Simulation summary

* rubidium potassium iodide RbK₃I₄ [P2/c, monoclinic]: r2SCAN+rVV10 mean Bader basin volume (Rb) 29.9 Å³, mean Bader basin volume (K) 23.2 Å³, mean Bader basin volume (I) 63.6 Å³
* Sc8CO3N3 [R-3m]: DFT-r2SCAN formation energy -2.35 eV per atom
* Y4AlTeSe2 [P2/m]: r2SCAN+rVV10 formation energy -1.50 eV per atom
* Cd₂P₂O₇ [P1̄, triclinic]: DFT-r2SCAN distance to the next valence band 0.05 eV